Computed values

Crystal, Space group, Method, Bulk modulus K [GPa]
Li3AuS2, Ibam, r²SCAN+rVV10, 44